Computed values

| formula | symmetry | case | method | remark | total reaction energy per atom removed [eV] |
|---|---|---|---|---|---|
| HfF4(-111) | - | reaction Hf* + 4 F* + 3 HNMe2(g) → Hf vacancy + HfF(NMe2)3(g) + 3 HF(g) at a top Hf atom (originally bonded to 6 F), 1.78 nm² cell | rev-vdW-DF2//r2SCAN+rVV10 | r2SCAN+rVV10 missed its lab check on which materials etch | 5.65 |
| bulk InF3 | R-3c | etch reaction InF3(s) + 2 Hacnac(g) → InF(acnac)2(g) + 2 HF(g) (acnac = 4-iminopent-2-en-2-olate) | rev-vdW-DF2//r2SCAN+rVV10 | only r2SCAN+rVV10 has a lab check's verdict | 1.90 |
| alpha-AlF3 (01-12), 6-fold coordinated site | - | reaction Al* + 3 F* + 2 pyridine(g) → Al vacancy + AlF3(py)2(g) (py = pyridine) at a top Al atom (originally bonded to 6 F), surface unit cell of 1.92 nm² | rev-vdW-DF2//r2SCAN+rVV10 | not checked against measurements | 2.21 |
| NiF2 bulk | P42/mnm | etch reaction NiF2(s) + HCOOH(g) → NiF(HCOO)(g) + HF(g) | HSE06-D3(BJ)//r2SCAN+rVV10 | only r2SCAN+rVV10 has a lab check's verdict | 2.94 |
| Fe bulk | Im-3m | etch reaction Fe(s) + 2 HCl(g) + NH3(g) → FeCl2(NH3)(g) + H2(g) | rev-vdW-DF2//r2SCAN+rVV10 | only r2SCAN+rVV10 has a lab check's verdict | -0.16 |
| fluorinated β-phase Ga2O3(010) with 11.6 F per square nanometre | - | reaction Ga* + 3 F* + 2 NH3(g) → Ga vacancy + GaF(NH2)2(g) + 2 HF(g) at a top Ga atom (originally bonded to 3 F and 2 O), surface unit cell of 1.37 nm² | HSE06-D3(BJ)//r2SCAN+rVV10 | r2SCAN+rVV10 missed its lab check on which materials etch; the surface is metastable, as it has a lower form | 4.98 |
| (110) facet of ZnF2 | - | reaction Zn* + 2 F* + 2 N2H4(g) → Zn vacancy + ZnF2(N2H4)2(g) at a top Zn atom (originally bonded to 5 F), surface unit cell of 1.65 nm² | RPBE//r2SCAN+rVV10 | not checked against measurements | 0.52 |
| fluorinated monoclinic ZrO2(-111) surface at a F coverage of 18.0 nm⁻² | - | reaction Zr* + 4 F* + 3 Hacac(g) → Zr vacancy + ZrF(acac)3(g) + 3 HF(g) at a top Zr atom (originally bonded to 6 F; already out on the surface, 6.4 Å from its lattice site), rebuilt surface, 1.33 nm² simulation cell | HSE06-D3(BJ)//r2SCAN+rVV10 | r2SCAN+rVV10 missed its lab check on which materials etch; the surface has many rebuilt forms, and lower ones may exist; the surface is metastable, as it has a lower form | 2.32 |
| clean CaO(100) | - | reaction Ca* + 2 HCl(g) + 2 NH3(g) → Ca vacancy holding 2 H + CaCl2(NH3)2(g) at a top Ca atom (originally bonded to 5 O), surface unit cell of 1.37 nm² | HSE06-D3(BJ)//r2SCAN+rVV10 | not checked against measurements | -1.74 |
| δ-ZnCl2(100) | - | reaction Zn* + 2 Cl* + 2 HI(g) → Zn vacancy + ZnI2(g) + 2 HCl(g) at a top Zn atom (originally bonded to 4 Cl), 1.82 nm² cell | RPBE//r2SCAN+rVV10 | r2SCAN+rVV10 missed its lab check on which materials etch | 0.65 |
| (10-14) facet of CoCl2 | - | reaction Co* + 2 Cl* + N2H4(g) → Co vacancy + CoCl2(N2H4)(g) at a top Co atom (originally bonded to 5 Cl), surface unit cell of 1.49 nm² | ωB97M-V//r2SCAN+rVV10 | not checked against measurements | 1.86 |
| (111) crystal plane of beta-phase PbF2, as a surface | - | reaction Pb* + 2 F* + SiH4(g) → Pb vacancy + PbHF(g) + SiH3F(g) at a top Pb atom (originally bonded to 7 F), surface unit cell of 1.35 nm² | rev-vdW-DF2//r2SCAN+rVV10 | r2SCAN+rVV10 missed its lab check on which materials etch; may include a rearrangement of the surface; the vacancy's form may be peculiar to r2SCAN+rVV10 | 3.47 |
| PdCl2 bulk | Pnnm | etch reaction PdCl2(s) + 2 PMe3(g) → PdCl2(PMe3)2(g) | RPBE//r2SCAN+rVV10 | only r2SCAN+rVV10 has a lab check's verdict | -2.39 |
| fluorinated α-Al2O3(0001), with 15.3 F per nm² | - | reaction Al* + 3 F* + 3 Hacnac(g) → Al vacancy + Al(acnac)3(g) + 3 HF(g) (acnac = 4-iminopent-2-en-2-olate) at a top Al atom (originally bonded to 3 O and 3 F), 1.37 nm² cell | rev-vdW-DF2//r2SCAN+rVV10 | r2SCAN+rVV10 missed its lab check on which materials etch | 3.81 |
| (0001) facet of LaF3 | - | reaction La* + 3 F* + 3 Hacnac(g) → La vacancy + La(acnac)3(g) + 3 HF(g) (acnac = 4-iminopent-2-en-2-olate) at a top La atom (originally bonded to 9 F), surface unit cell of 1.33 nm² | ωB97M-V//r2SCAN+rVV10 | r2SCAN+rVV10 missed its lab check on which materials etch | 6.73 |
| (01-12) GaF3 at the fivefold site | - | reaction Ga* + 3 F* + 2 H2(g) → Ga vacancy + GaH2F(g) + 2 HF(g) at a top Ga atom (originally bonded to 5 F), surface unit cell of 2.01 nm² | rev-vdW-DF2//r2SCAN+rVV10 | r2SCAN+rVV10 missed its lab check on which materials etch | 4.68 |
| LaCl3 bulk | P63/m | etch reaction LaCl3(s) + CH3OH(g) → LaCl2(OCH3)(g) + HCl(g) | HSE06-D3(BJ)//r2SCAN+rVV10 | only r2SCAN+rVV10 has a lab check's verdict | 4.11 |
| HfOF2 (amorphous) | - | reaction Hf* + 4 F* + H2(g) → Hf vacancy + HfHF3(g) + HF(g) at a top Hf atom (originally bonded to 6 F), surface unit cell of 1.39 nm² | rev-vdW-DF2//r2SCAN+rVV10 | r2SCAN+rVV10 missed its lab check on which materials etch; one site of one small amorphous model | 4.33 |
| ScF3(100) at its sixfold site | - | reaction Sc* + 3 F* + 2 SiBr4(g) → Sc vacancy + ScFBr2(g) + 2 SiFBr3(g) at a top Sc atom (originally bonded to 6 F), 1.62 nm² cell | rev-vdW-DF2//r2SCAN+rVV10 | r2SCAN+rVV10 missed its lab check on which materials etch; includes a rearrangement of the surface; the vacancy's form may be peculiar to r2SCAN+rVV10 | 3.68 |
| bulk MgO | Fm-3m | etch reaction MgO(s) + 2 HCl(g) + DME(g) → MgCl2(DME)(g) + H2O(g) (DME = 1,2-dimethoxyethane) | HSE06-D3(BJ)//r2SCAN+rVV10 | only r2SCAN+rVV10 has a lab check's verdict | -0.16 |
| (001) facet of SnF4 | - | reaction Sn* + 4 F* + HBr(g) → Sn vacancy + SnF3Br(g) + HF(g) at a top Sn atom (originally bonded to 6 F), surface unit cell of 1.65 nm² | HSE06-D3(BJ)//r2SCAN+rVV10 | r2SCAN+rVV10 missed its lab check on which materials etch | 3.33 |
| (111) facet of CdF2 | - | reaction Cd* + 2 F* + Sn(acac)2(g) → Cd vacancy + CdF(acac)(g) + SnF(acac)(g) at a top Cd atom (originally bonded to 7 F), surface unit cell of 1.50 nm² | HSE06-D3(BJ)//r2SCAN+rVV10 | r2SCAN+rVV10 missed its lab check on which materials etch | 3.60 |
| MnCl2(10-14) | - | reaction Mn* + 2 Cl* + CNCH3(g) → Mn vacancy + MnCl2(CNCH3)(g) at a top Mn atom (originally bonded to 5 Cl), 1.58 nm² cell | RPBE//r2SCAN+rVV10 | not checked against measurements | 0.30 |
| (110) facet of CuCl | - | reaction Cu* + Cl* + PMe3(g) → Cu vacancy + CuCl(PMe3)(g) at a top Cu atom (originally bonded to 3 Cl), surface unit cell of 1.60 nm² | r2SCAN+rVV10 | not checked against measurements; the whole slab distorted, so it may not be the real surface | 0.36 |